According to MACE-MPA-0 (machine-learned potential), Ba2TaSnO6 (P4/mmm) has a lowest optical phonon at the zone centre (negative if imaginary) of -112.3 cm⁻¹.
According to PBEsol, Si2GeSn (Pmm2) has a lowest optical phonon at the zone centre (negative if imaginary) of 70.22 cm⁻¹.